{"formula": "gas-phase DEA reaction La(SiH3)Cl2 + e⁻ → La(SiH3)Cl + Cl⁻", "xc": "ωB97M-V//ωB97X-D3(BJ)", "remark": "not checked against measurements", "thermodynamic threshold energy at 0 K [eV]": 1.80}
{"formula": "interstitial Cu in amorphous Al2SiO5", "case": "q = +1, average of the lowest-energy sites of the cells", "xc": "r²SCAN", "remark": "a learned potential made the glass", "electrons lost by Cu according to Bader charge analysis [e]": 0.71, "net spin moment [Bohr magnetons]": 0}
{"formula": "hydroxyl-covered monoclinic ZrO2(-111) with a bridging OH density of 4.5 × 10¹⁴ cm⁻²", "case": "Cl atom (in Cl2HHfO; bonded to Hf, and to Zr of the surface) of the adsorbed product of the step O-HfCl3* + H2O → O-HfCl2(OH)* + HCl (earlier: HfCl4 binds at O-H and loses Cl as HCl), adsorbed at an areal density of 0.75/nm²", "xc": "PBEsol ΔSCF on r2SCAN+rVV10 geometries", "remark": "its lab check passed, but had no case like this; the product may have lower forms", "binding energy Eb of the chlorine 2p3/2 level with respect to the vacuum level of the surface without adsorbates (calibrated to one measured line) [eV]": 203.57}
{"formula": "TiO2:Sc (rutile, 2 Sc_Ti + 1 V_O in 8 f.u.)", "case": "lowest arrangement found, (110) film clamped to the lattice of IrO2, space group Imm2, the ideal rutile cell's axes a ≤ b", "xc": "r2SCAN+rVV10", "remark": "not checked against measurements; for one orientation of the dopants", "unit-cell dimension a [Å]": 4.547, "unit cell parameter b [Å]": 4.547, "c [Å]": 3.163, "volume per f.u. [Å3]": 32.55, "maximum angular distortion of the unit cell from 90° [°]": 5.2}
{"formula": "cubic yttria", "sg": "#206", "case": "Ru at an interstitial site, Δμi = 0 for all elements, relative to the elemental phases", "xc": "HSE06", "remark": "a lower state may be missing; an unsure finite-size correction; a hybrid suits this metal reservoir poorly; not checked against measurements", "E_f(q = +5, EF = E_VBM) [eV]": -5.06}
{"formula": "reactant complex of the gas-phase reaction Ru(chd)(CO)2 + SiH(OSiH3)3 → RuH(Si(OSiH3)3)(chd)(CO)2", "case": "singlet; second reactant: a molecular model of a hydride; surface modeled: silica; chd: 1,3-cyclohexadiene", "xc": "PW6B95-D3(BJ)//ωB97X-D3(BJ)", "remark": "not checked against measurements", "298 K enthalpy referenced to the isolated reactants [kJ/mol]": -60.7}
{"formula": "clean ruthenium (0001) surface", "case": "reaction Hf(OiPr)4 → C12H27HfO4* + H* (by C-H scission; Hf(OiPr)4 = tetraisopropoxohafnium) at a full inhibitor layer of butanethiol (bound by BuSH → C4H9S* + ½ H2; 5.7 per nm²), cell footprint 1.57 nm², gas pressure set to 10 Pa", "xc": "transition-state theory on r2SCAN+rVV10", "remark": "not checked against measurements; from a constrained structure, not a true saddle; the inhibitors move aside, over an unknown barrier; with estimated vibrations", "Arrhenius Ea of the reaction from the adsorbed state at 250 °C [eV]": 3.43, "log₁₀ of the Arrhenius prefactor for the surface reaction starting from the adsorbed state, in s⁻¹, at 250 °C": 11.4, "log10 of the surface reaction rate constant relative to the adsorbed state, k in s⁻¹, T = 250 °C": -21.6, "log10 of the reactive sticking probability at 250 °C": -34.4}
{"formula": "scandium trialuminide", "sg": "#221", "case": "off-stoichiometric, +0.2 at.% Sc", "xc": "r2SCAN + transition-state theory with r2SCAN vibrations", "remark": "this method missed its lab check on diffusion in compounds; a lower path may exist", "activation energy for net-transport (not tracer) diffusion of Al at 300 °C [eV]": 1.87, "log10 of the mass-transport (non-tracer) diffusion coefficient of Al in cm²/s at 100 °C": -27.8, "log10 of the mass-transport (non-tracer) diffusion coefficient of Al in cm²/s at 300 °C": -19.0, "log10 of the mass-transport (non-tracer) diffusion coefficient of Al in cm²/s at 400 °C": -16.5, "Arrhenius prefactor of the net-transport (non-tracer) diffusivity of Al [cm²/s]": 0.003, "activation volume ΔV* of the net-transport diffusion coefficient of Al (not the tracer coefficient) [atomic volumes]": 0.99}
{"formula": "adsorbate-free TiN(100) versus a-Si3N4 with coverages of 4.3 NH2 nm⁻² and 4.3 NH nm⁻²", "case": "initial uptake of (benzene)(1,3-cyclohexadiene)ruthenium with no inhibitor, under 10 Pa of precursor", "xc": "transition-state theory on rev-vdW-DF2//r2SCAN+rVV10 (no better than guessing on published processes)", "remark": "this method missed its lab check on sticking probabilities; first steps on ideal surfaces, not a film's selectivity; one patch of a glass that a learned potential made; the limits are for a further step that takes 1 s or no time; the slab has a lower form; this approach missed its lab check on selectivity; uptake on Si3N4 may be too low; uptake on TiN(100) may be too high", "lower bound on log10 of the TiN(100):Si3N4 uptake-rate ratio at 150 °C": 16.0, "lower bound on log10 of the TiN(100):Si3N4 uptake-rate ratio at 250 °C": 13.8, "lower bound on log10 of the TiN(100):Si3N4 uptake-rate ratio at 350 °C": 12.1, "upper limit of lg(R_TiN(100)/R_Si3N4) at T = 150 °C": 21.7, "upper limit of lg(R_TiN(100)/R_Si3N4) at T = 250 °C": 21.2, "upper limit of lg(R_TiN(100)/R_Si3N4) at T = 350 °C": 19.5}
{"formula": "gaseous NbO(NH2)3", "case": "name: triamidooxoniobium", "xc": "ωB97M-V//ωB97X-D3(BJ)", "remark": "not checked against measurements; a structure keeps a stray imaginary mode", "IE_v [eV]": 8.99, "adiabatic ionization potential [eV]": 8.79, "EA_adiab [eV]": 0.12}
{"formula": "Al(CH3)BrCl on Al-terminated Al3Ta(110)", "xc": "detailed balance with unit sticking on r2SCAN+rVV10//rev-vdW-DF2", "remark": "the same calculation in rev-vdW-DF2 missed its lab check on binding energies", "desorption rate constant at 200 °C, log10(k/s⁻¹)": -5.1, "desorption rate constant at 300 °C, log10(k/s⁻¹)": -1.2, "desorption rate constant at 400 °C, log10(k/s⁻¹)": 1.5}
{"formula": "rock salt tin arsenide", "sg": "#225", "case": "no grain boundaries, completely diffuse surface scattering, orientation average", "xc": "PBEsol + a Boltzmann size-effect model", "remark": "not checked against measurements; its bulk resistivity comes from a calculation that missed its lab check; the phonons aren't converged", "ρ_film (5 nm, 295 K) [μΩ·cm]": 17.3, "ρ_film (10 nm, 295 K) [μΩ·cm]": 12.3, "ρ_film (20 nm, 295 K) [μΩ·cm]": 9.77, "ρ_film (50 nm, 295 K) [μΩ·cm]": 8.28}